First-principles data

Task: estimate the ωB97X-D3(BJ) result for the post-reaction complex of the abstraction TaF5 + SiH3 → TaF4 + SiH3F in the gas phase (2S+1 = 2).
Answer: length of the Ta–F bond that is cleaved in the reaction 2.38 angstrom, MBO(Ta–F) for the bond broken during the reaction 0.17, Si-F bond distance (bond that forms during the reaction) 1.65 angstrom and Si–F Mayer BO (bond made in the reaction) 0.85

Q: What does ωB97X-D3(BJ) give for the vapor-phase ligand metathesis of TaF5 with AlI3 giving TaF4I and AlFI2?
A: The bond length r(Ta–F) (reactant 1, reacting bond) is 1.85 angstrom, the Mayer bond order of the first reactant's reacting tantalum–fluorine bond is 1.07, the q_Hirshfeld(Ta) in the first reactant is 1.04 e, the length of the reacting Al–I bond in the second reactant is 2.43 angstrom, the Al–I Mayer bond order in the second reactant (reacting bond) is 1.29 and the Hirshfeld charge on Al in the second reactant is 0.35 e.

Q: What does ωB97X-D3(BJ) give for the TS of the silylation TaF5(g) + Si2Cl6(g) → Ta(SiCl3)F4(g) + SiCl3F(g) (singlet pathway)?
A: The Ta-F distance (breaking bond) is 2.19 angstrom, the Mayer bond order of the breaking Ta–F bond is 0.32, the Si–Si distance of the bond being broken is 2.59 angstrom, the breaking-bond Si-Si bond order (Mayer) is 0.63, the Ta···Si separation in the nascent bond is 3.12 angstrom and the Mayer bond order of the forming Ta-Si bond is 0.17.

Q: What does ωB97X-D3(BJ) give for gaseous TaF4(NHMe)⁺ (doublet, cation of: tetrafluoro(methylamido)tantalum)?
A: The center-to-ligand Ta-F separation is 1.830 angstrom, the Ta-N internuclear distance is 2.255 angstrom, the smallest F–Ta–F bond angle is 97 deg, the largest F–Ta–F bond angle is 120 deg, the smallest angle between Ta–F and Ta–N bonds at the same Ta atom is 81 deg and the widest angle at tantalum between Ta–F and Ta–N bonds is 178 deg.

Q: What does ωB97X-D3(BJ) give for an intermediate of the gas-phase ligand exchange TaF5 + Al(CH3)3 → Ta(CH3)F4 + Al(CH3)2F (singlet, with both the old and the new bonds)?
A: The length of the Ta–F bond that is cleaved in the reaction is 2.07 angstrom, the MBO(Ta–F) for the bond broken during the reaction is 0.49, the length of the Al–C bond that is cleaved in the reaction is 2.16 angstrom, the MBO(Al–C) for the bond broken during the reaction is 0.49, the Ta-C bond distance (bond that forms during the reaction) is 2.33 angstrom and the Ta–C Mayer BO (bond made in the reaction) is 0.69.

Task: estimate the ωB97X-D3(BJ) result for TaF5 + SiH4 → Ta(SiH3)F4 + HF (silylation, gas phase).
Answer: bond length r(Ta–F) (reactant 1, reacting bond) 1.85 angstrom, Mayer bond order of the first reactant's reacting tantalum–fluorine bond 1.07, q_Hirshfeld(Ta) in the first reactant 1.04 e, length of the reacting H–Si bond in the second reactant 1.48 angstrom and H–Si Mayer bond order in the second reactant (reacting bond) 0.96

Q: What does ωB97X-D3(BJ) give for the transition state for the gas-phase abstraction reaction TaF5 + CH3 → TaF4 + CH3F (reaction path with spin multiplicity 2)?
A: The Ta-F distance (breaking bond) is 2.02 angstrom, the Mayer bond order of the breaking Ta–F bond is 0.61, the C···F separation in the nascent bond is 1.81 angstrom and the Mayer bond order of the forming C-F bond is 0.31.

Task: estimate the ωB97X-D3(BJ) result for the entrance-channel complex of the gas-phase TaF5 + HCOOH → Ta(HCOO)F4 + HF protolysis (singlet state).
Answer: length of the Ta–F bond that is cleaved in the reaction 1.95 angstrom, MBO(Ta–F) for the bond broken during the reaction 0.78, length of the H–O bond that is cleaved in the reaction 1.00 angstrom, MBO(H–O) for the bond broken during the reaction 0.88, Ta-O bond distance (bond that forms during the reaction) 2.20 angstrom and Ta–O Mayer BO (bond made in the reaction) 0.41

Q: What does ωB97X-D3(BJ) give for the gas-phase protolysis TaF5 + (CH3)3CNH2 → Ta((CH3)3CNH)F4 + HF?
A: The bond length r(Ta–F) (reactant 1, reacting bond) is 1.85 angstrom, the Mayer bond order of the first reactant's reacting tantalum–fluorine bond is 1.07, the q_Hirshfeld(Ta) in the first reactant is 1.04 e, the length of the reacting H–N bond in the second reactant is 1.02 angstrom and the H–N Mayer bond order in the second reactant (reacting bond) is 0.99.

Q: What does ωB97X-D3(BJ) give for the reactant adduct in the vapor-phase ligand-exchange step TaF5 + SiH2Cl2 → TaClF4 + SiH2ClF (singlet state)?
A: The length of the Ta–F bond that is cleaved in the reaction is 1.90 angstrom, the MBO(Ta–F) for the bond broken during the reaction is 0.92, the length of the Si–Cl bond that is cleaved in the reaction is 2.10 angstrom, the MBO(Si–Cl) for the bond broken during the reaction is 0.95, the Ta-Cl bond distance (bond that forms during the reaction) is 2.73 angstrom and the Ta–Cl Mayer BO (bond made in the reaction) is 0.31.

Q: What does ωB97X-D3(BJ) give for the insertion reaction TaF5 + SiCl2 → Ta(SiCl2F)F4 in the gas phase?
A: The product Ta-F distance for the bond that was broken is 3.58 angstrom, the product Mayer bond order for the broken tantalum–fluorine bond is 0.00, the Ta-Si distance in the product (new bond) is 2.61 angstrom, the BO_Mayer(Ta–Si) of the new bond in the product is 0.91, the Si-F distance in the product (new bond) is 1.59 angstrom and the BO_Mayer(Si–F) of the new bond in the product is 1.18.

Q: What does ωB97X-D3(BJ) give for the gas-phase reaction between TaF5 and atomic H yielding TaF4 and HF by abstraction?
A: The bond length r(Ta–F) (reactant 1, reacting bond) is 1.85 angstrom, the Mayer bond order of the first reactant's reacting tantalum–fluorine bond is 1.07 and the q_Hirshfeld(Ta) in the first reactant is 1.04 e.